First-principles data

[LAK] PtGe2 (Pnnm), r2SCAN-relaxed structure, c < a < b: ballistic-limit conductance per cross-sectional area, current crossing the (111) plane = 0.414 ×10¹⁵ S/m²